{"formula": "YTlSSe", "sg": "P-6m2", "case": "-3.6% uniaxial strain along [0001]", "xc": "r2SCAN meta-GGA", "static dielectric constant ε0": 19.3}
{"formula": "In5Ga2P3As4", "sg": "R3m", "xc": "PET-MAD-S 1.6 (machine-learned potential)", "remark": "without LO-TO splitting", "highest optical phonon frequency at Γ [cm^-1]": 336}
{"formula": "CdSnSeO6", "sg": "P312, no. 149", "xc": "DFT-LDA", "C33 [GPa]": 151.0, "C44 [GPa]": 39.54, "Poisson's ratio from the Hill-averaged bulk and shear moduli": 0.319, "longitudinal wave speed cL in a polycrystal [km s⁻¹]": 5.737, "speed of sound (shear waves, polycrystal) [km s⁻¹]": 2.960, "θD from the mean sound velocity [K]": 432.8}
{"formula": "Sc2NiTl", "sg": "P4/mmm, no. 123", "xc": "MACE-MPA-0 (machine-learned potential)", "remark": "without LO-TO splitting", "highest optical phonon frequency at Γ [cm^-1]": 197}
{"formula": "Rb3LuBr4Cl2", "sg": "P-1, no. 2", "xc": "PET-OMat-S+D3(BJ) (machine-learned potential)", "bulk elastic modulus [GPa]": 14}
{"formula": "ordered Sc0.5Al0.5N", "sg": "C2/m, no. 12", "case": "-1% [100] uniaxial strain", "xc": "PBEsol on HSE06 bands + SOC", "spherically averaged electron mobility μn (300 K) [cm²/Vs]": 289.8, "electron mobility parallel to the applied stress at 300 K [cm²/Vs]": 342.9, "average μe perpendicular to the stress direction at T = 300 K [cm²/Vs]": 263.2, "direction-averaged hole drift mobility at 300 K [cm²/Vs]": 189.3, "hole mobility along the stress direction at 300 K [cm²/Vs]": 167.4, "average hole mobility perpendicular to the stress at 300 K [cm²/Vs]": 200.3}
{"formula": "MoFe8", "sg": "I4/mmm, no. 139", "case": "constrained to the MoCr8 lattice", "xc": "DFT (PBEsol)", "remark": "doubtful", "frequency of the lowest Γ-point optical mode (negative values denote imaginary frequencies) [cm^-1]": 123.8}
{"formula": "HgIn4Sb4S", "sg": "R3m, no. 160", "xc": "WC", "calculated band gap [eV]": 0.00}
{"formula": "La2PtTe", "sg": "R-3m", "xc": "r2SCAN meta-GGA", "volume [Å^3/atom]": 31.3}
{"formula": "γ′-Ni3Al", "case": "+1.6% biaxial strain in (001), no Poisson relaxation", "xc": "MS0", "magnetization M [μ_B/atom]": 0.26, "observed": "unstrained Ni3Al (L12, Pm-3m): saturation moment per atom 0.0575 μB"}
{"formula": "RuTi2", "sg": "I4/mmm, no. 139", "xc": "PBEsol+DMFT", "max. long-lived d moment (PM state) [Bohr magnetons]": 0.126, "largest instantaneous d-electron local moment [Bohr magnetons]": 1.622, "mass enhancement factor": 1.152}
{"formula": "Ir3WO8", "sg": "Immm, no. 71", "xc": "r2SCAN+D3(BJ)-ATM", "volume [Å^3/atom]": 10.8}
{"formula": "ZnZrNi2", "sg": "P4/mmm, no. 123", "xc": "SevenNet-l3i5 (machine-learned potential)", "E_form [eV/atom]": -0.32}
{"formula": "PtNiCu2", "sg": "I4/mmm, no. 139", "xc": "DFT (PBEsol)", "directionally averaged resistivity–mean free path product [10⁻¹⁶ Ω m²]": 6.793, "in-plane ρλ product [10⁻¹⁶ Ω m²]": 5.993, "ρλ product along [001] [10⁻¹⁶ Ω m²]": 9.266, "total energy with respect to the P4/mmm structure [meV atom⁻¹]": 5.02, "Poisson's ratio from the Hill-averaged bulk and shear moduli": 0.368, "longitudinal wave speed cL in a polycrystal [km s⁻¹]": 4.750}
{"formula": "BeCdZn2S4", "sg": "R3m, no. 160", "case": "+1.5% equibiaxial strain in (0001)", "xc": "MACE-MPA-0 (machine-learned potential)", "volume [Å^3/atom]": 20.6}
{"formula": "ordered Zn0.5Hg0.5S", "sg": "Pmn2_1, no. 31", "case": "-0.75% equibiaxial strain in (001)", "xc": "HSE06 hybrid DFT", "unit cell dimension a [Å]": 3.981, "b [Å]": 6.960, "c-axis length [Å]": 6.883, "theoretical density [g/cm^3]": 5.747, "mean NN distance [Å]": 2.395, "minimum first-shell coordination distance d_min of Zn [Å]": 2.365}
{"formula": "K3Sc2AlSb3H3", "sg": "R3, no. 146", "case": "constrained to the Rb3Sc2AlSb3H3 lattice", "xc": "r2SCAN meta-GGA", "frequency of the lowest Γ-point optical mode (negative values denote imaginary frequencies) [cm^-1]": 32.36, "⟨ε∞⟩": 5.750, "directionally averaged long-wavelength refractive index": 2.398}
{"formula": "InAl7N5AsP2", "sg": "Pm, no. 6", "case": "-1% [010] uniaxial strain", "xc": "DFT (PBEsol)", "strain energy per atom [meV atom⁻¹]": 0.772, "tension-positive uniaxial stress [GPa]": -1.236}
{"formula": "BiSb3S4Te2", "sg": "Cm", "case": "-2% uniaxial strain along [010]", "xc": "r2SCAN+D3(BJ)", "unit cell dimension a [Å]": 19.41, "b [Å]": 3.970, "c-axis length [Å]": 7.139, "theoretical density [g/cm^3]": 5.817, "mean NN distance [Å]": 2.747, "minimum first-shell coordination distance d_min of Bi [Å]": 2.789}
{"formula": "NaMgTeI", "sg": "P3m1, no. 156", "xc": "DFT-LDA", "volume [Å^3/atom]": 31.6}
{"formula": "La2ZnIn", "sg": "Pmm2, no. 25", "xc": "BLYP", "remark": "doubtful: it includes the strain energy of another functional's geometry", "E_form [eV/atom]": -0.38}
{"formula": "Y2PdRh", "sg": "P4/mmm, no. 123", "xc": "DFT (PBEsol)", "in-plane ρλ product [10⁻¹⁶ Ω m²]": 10.99, "ρλ product along [001] [10⁻¹⁶ Ω m²]": 10.75, "Poisson's ratio from the Hill-averaged bulk and shear moduli": 0.356, "longitudinal wave speed cL in a polycrystal [km s⁻¹]": 4.398, "speed of sound (shear waves, polycrystal) [km s⁻¹]": 2.078, "θD from the mean sound velocity [K]": 256.2}
{"formula": "Nb2Si", "sg": "I4/mcm, no. 140", "xc": "r2SCAN meta-GGA", "remark": "without LO-TO splitting", "highest optical phonon frequency at Γ [cm^-1]": 420}
{"formula": "VTiGe", "sg": "P-62m, no. 189", "xc": "DFT (PBEsol)", "C33 [GPa]": 219.5, "C44 [GPa]": 82.02, "Poisson's ratio from the Hill-averaged bulk and shear moduli": 0.318, "longitudinal wave speed cL in a polycrystal [km s⁻¹]": 6.201, "speed of sound (shear waves, polycrystal) [km s⁻¹]": 3.205, "θD from the mean sound velocity [K]": 435.2}
{"formula": "SrCuO6I", "sg": "P312", "case": "+0.75% uniaxial strain along [1-100]", "xc": "HSE06 hybrid DFT", "remark": "doubtful: two programs disagree under PBEsol", "calculated band gap [eV]": 2.68}
{"formula": "LiZn2ScSe4", "sg": "I-42m, no. 121", "case": "pressurized to 1 GPa", "xc": "PBEsol0", "volume [Å^3/atom]": 23.3}
{"formula": "CaPd2PSi", "sg": "I4mm, no. 107", "xc": "DFT-LDA", "density of states within about 0.2 eV of the Fermi energy [states/eV per atom]": 0.451}
{"formula": "CaAu2AlS4", "sg": "I-42m", "xc": "SevenNet-0 (machine-learned potential)", "remark": "without LO-TO splitting", "highest optical phonon frequency at Γ [cm^-1]": 415}
{"formula": "Cd4HgS4Se", "sg": "R3m", "xc": "r2SCAN meta-GGA", "theoretical density [g/cm^3]": 5.439, "mean NN distance [Å]": 2.560, "unit cell dimension a [Å]": 4.198, "c-axis length [Å]": 51.47, "⟨d⟩ from the Hg site to its 4 NNs [Å]": 2.619}
{"formula": "ordered Mg0.8Zn0.2S", "sg": "I4/m, no. 87", "xc": "r2SCAN meta-GGA", "remark": "doubtful", "directionally averaged hole effective mass (harmonic mean) [m₀]": 0.743}
{"formula": "AgCuHgGeSe4", "sg": "I-4, no. 82", "case": "-1% equibiaxial strain in (100)", "xc": "DFT (PBEsol)", "remark": "without LO-TO splitting", "highest optical phonon frequency at Γ [cm^-1]": 257}
{"formula": "Na2Ti2O5", "sg": "C2/m, no. 12", "xc": "DFT (PBEsol)", "frequency of the lowest Γ-point optical mode (negative values denote imaginary frequencies) [cm^-1]": -60.92, "⟨ε∞⟩": 3.688, "directionally averaged long-wavelength refractive index": 1.920}